{"formula": "hexagonal Y3Pd2AgIn3", "sg": "P-62m", "xc": "r2SCAN", "reflection dip wavelength λ_dip [nm]": 420, "dip reflectance [%]": 45}